BaGaF$_{5}$ in No. 19, Mg-on-Ga substitution | DD-RSH-CAM (remark: further charges may be stable) | (+/0) defect level above the top of the valence band: 3.70 eV | (+/0) defect level below the bottom of the conduction band: 8.75 eV | (0/−) defect level above the top of the valence band: 4.27 eV | (0/−) defect level below the bottom of the conduction band: 8.18 eV
wurtzite-stannite Cu$_{2}$HgGeS$_{4}$ in No. 31, Ge antisite on the Cu site | r2SCAN with HSE06 band edges (remark: further charges may be stable) | (3+/+) defect level above the top of the valence band: 0.24 eV | (3+/+) defect level below the bottom of the conduction band: 0.94 eV
SrCo$_{2}$(PO$_{4}$)$_{2}$(001) slab in No. 2, top layer Sr, then O | r2SCAN+U | γ$_{surf}$: 0.80 J/m²
TiMnGe in P-62m, neutral Ge vacancy, site 1a at 0 0 0, Ge-rich | DFT-r2SCAN | energy of formation with atoms fixed at their unrelaxed positions: 2.98 eV | net magnetic moment change Δμ: -0.3 μ_B
MgSnP2 in I-42d, (110) surface, ending in MgSnP2 over MgSnP2 | DFT-r2SCAN | perpendicular relaxation of the outermost magnesium atoms away from the slab's central plane: -0.36 Å | perpendicular relaxation of the outermost tin atoms away from the slab's central plane: -0.43 Å
CsK2Ho(PO4)2 in P-3m1, Tb on Ho's site, in the growth that favours it most | r2SCAN with HSE06 band edges | E$_{form}$ at the VBM (q = 0): -0.07 eV
Ti3SiC in Cmcm, (001) surface, ending in Ti over C and, on the other side, ending in TiSi over Ti | DFT-r2SCAN | averaged surface energy E$_{surf}$: 2.46 J/m² | average isotropic surface stress (positive = tensile): 2.4 N/m
wurtzite SiC, Al-on-C substitution, optimal growth conditions for forming the defect | r2SCAN with HSE06 band edges | E$_{form}$ at the VBM (q = +3): 4.61 eV | E$_{form}$ at the VBM (q = +2): 5.13 eV | E$_{form}$ at the VBM (q = +1): 6.02 eV
UTiSe$_{4}$ in No. 10 | r2SCAN+rVV10 | magnetic moment: 0.33 μB per atom
theta-Al2O3 in C2/m, F on O's site next to Ga on Al's site | DFT-HSE06 (remark: shallow levels aren't counted) | highest stable q: 1 e | lower limit of the stable charge-state range: -1 e
Hf2(CN2)N2 in P-3m1, interstitial Hf, in equilibrium with the phases into which the crystal would decompose | r2SCAN with HSE06 band edges | E$_{form}$ at the VBM (q = +4): 0.51 eV | E$_{form}$ at the VBM (q = +3): 2.43 eV | E$_{form}$ at the VBM (q = +2): 3.34 eV | E$_{form}$ at the VBM (q = +1): 5.45 eV | E$_{form}$ at the VBM (q = 0): 7.17 eV | E$_{form}$ at the VBM (q = -1): 9.95 eV
ordered Hg$_{0.5}$Cd$_{0.5}$O in No. 166, Cl-on-O substitution | DFT-HSE06 | (+/0) defect level above the top of the valence band: 1.85 eV | (+/0) defect level below the bottom of the conduction band: 0.07 eV
BaNd$_{2}$Mn$_{2}$O$_{7}$ in No. 139, Ba/Nd site exchange, charge: 0 | r2SCAN+U | energy required to interchange two atoms on nearby lattice sites: 0.96 eV
CuAlSeS in Cc, (010) surface, ending in AlSeS over Cu | DFT-r2SCAN | γ$_{surf}$: 0.55 J/m²
ordered CuGa$_{0.5}$Al$_{0.5}$O$_{2}$ in No. 164, self-localized electron | DFT-r2SCAN (remark: no self-trapped carrier was found) | polaron stabilization energy: 0.00 eV
KAu(IO$_{3}$)$_{4}$(100) slab in No. 5, top layer a half layer of O, then a half layer of O and I, from the bulk band edges | DFT-r2SCAN | E$_{vac}$ − E$_{CBM}$: 5.49 eV
LaRu$_{2}$B$_{2}$(010) slab in No. 70, top layer B, then LaRu$_{2}$ | DFT-r2SCAN | isotropic surface stress f (tensile positive): 2.8 N/m
SrAl$_{2}$Te$_{2}$Se$_{2}$(010) slab in No. 66, top layer a half layer of Sr, then Te | r2SCAN+rVV10 | γ$_{surf}$: 0.40 J/m²
Au$_{2}$MnAl(110) slab in No. 225, top layer Au$_{2}$MnAl, then Au$_{2}$MnAl | DFT-r2SCAN | γ$_{surf}$: 1.03 J/m²
ordered ZnSe$_{0.5}$S$_{0.5}$ in No. 156, S monovacancy, optimal growth conditions for forming the defect | r2SCAN with HSE06 band edges | formation energy with the Fermi level at midgap: 2.09 eV
NaMnF$_{4}$(010) slab in No. 14, top layer F, then F, from the bulk band edges | r2SCAN+U | ionization potential: 7.26 eV
ordered Mg$_{0.5}$Cd$_{0.5}$Te$_{0.25}$Se$_{0.75}$(101) slab in No. 5, top layer Mg, then Cd$_{2}$TeSe$_{3}$ | r2SCAN+rVV10 | perpendicular relaxation of the outermost magnesium atoms away from the slab's central plane: -0.51 Å
β-Mn$_{2}$V$_{2}$O$_{7}$(110) slab, top layer O, then O and Mn, from the bulk band edges | DFT-HSE06 | ionization potential: 6.69 eV; vs measured: Mn2V2O7 (phase not stated): ionisation energy 5.5 eV (film, UPS)
Nb2O5 in P1, Cl on O's site, site 1a at 0.62 0.4 0.85 | r2SCAN with HSE06 band edges (remark: further charges may be stable) | PL FWHM (300 K, hole capture, initial charge 0): 0.55 eV